DFT results

- SnPt2Si [Pmn2_1, No. 31], (100)-oriented surface, film thickness 3.6 Å: DFT (PBEsol) (remark: doubtful) density of states within about 0.2 eV of the Fermi level 0.621 states/eV per atom
- TaSiC2, (11-20) film, about 10 Å thick (on the ordered crystal's own axes): r2SCAN+SOC density of states within about 0.2 eV of the Fermi level 0.202 states/eV per atom